When an antipolar o-HfO₂ (100) film (Pbca, freestanding, 6 cation layers thick) (indexed on a 10.0 × 5.2 × 5.0 Å cell, 2×1 cell, bare) is calculated with one-shot HSE06 on r2SCAN+rVV10 orbitals and geometries (remark: not checked against measurements; the k-mesh can miss a band edge), the χ (bulk CBM, two-surface average) is 3.26 eV. We ran HSE06 on r2SCAN+rVV10 geometries on a polar o-phase (Pca21) Hf₀.₅Zr₀.₅O₂ (001) film with 4 layers of metal ions and vacuum on both sides (polar axis c, Hf and Zr in alternate planes, with 2 H2O taken up on each face and 1 × (H⁺ taken off on the positive face and H⁺ added on the negative face) per 26 Å² cell) (remark: not checked against measurements; sensitive to the arrangement of H; the k-mesh can miss a band edge) and found that its electron affinity χ of the positively poled surface, referenced to the bulk conduction band minimum is 1.11 eV and its electron affinity χ of the negatively poled surface, referenced to the bulk conduction band minimum is 0.62 eV. When a free-standing ZrO₂ slab (parent phase: tetragonal P42/nmc, orientation: (110), cation layers: 6) (indexed on a 3.6 × 3.6 × 5.2 Å cell, with 2 × (O added as a peroxide) on each face per 26 Å² cell) is calculated with HSE06 on r2SCAN+rVV10 geometries (remark: not checked against measurements; the k-mesh can miss a band edge), the χ (bulk CBM, two-surface average) is 3.50 eV. When a free-standing (11-20) film of 6 cation layers cut from α (corundum, R-3c) Al2O3 (indexed on a 4.8 × 4.8 × 13.0 Å cell, at +2% biaxial strain, bare) is calculated with r2SCAN+rVV10 (remark: not checked against measurements; the k-mesh can miss a band edge), the χ (bulk CBM, two-surface average) is 1.86 eV. We ran r2SCAN+rVV10 on a substrate-free (-201) film of beta-Ga₂O₃ (C2/m) made up of 6 cationic layers (indexed on a 12.2 × 3.0 × 5.8 Å cell, 2×1 cell, with 1 NH3 taken up on each face per 45 Å² cell) (remark: not checked against measurements; sensitive to the arrangement of H; the k-mesh can miss a band edge) and found that its EEA from the bulk CB edge on the high-vacuum-level side of the film is 2.47 eV and its E_vac − E_CBM(bulk) at the face with the lower vacuum level is 2.43 eV. When a free-standing (100) film of 6 cation layers cut from α-PbO2-type (Pbcn) TiO2 (indexed on a 4.5 × 5.5 × 4.9 Å cell, bare) is calculated with one-shot HSE06 on r2SCAN+rVV10 orbitals and geometries (remark: not checked against measurements; one-shot gaps come out too wide in this compound; the k-mesh can miss a band edge), the χ (bulk CBM, two-surface average) is 4.24 eV.